With r2SCAN+rVV10//rev-vdW-DF2, we obtain for the loss of one F atom from adsorbed AlCl3F to the Al/Ru-terminated RuAl(110) surface, leaving AlCl3* and F* (remark: the same calculation in rev-vdW-DF2 missed its lab check; DFT didn't follow the whole path; the slab's lower magnetic state isn't used) an activation energy from the adsorbed reactant of 0.80 eV.